PET-MAD-S 1.6 (machine-learned potential) run on B₂NP (space group Ima2, no. 46) finished: ΔEf = -0.34 eV/atom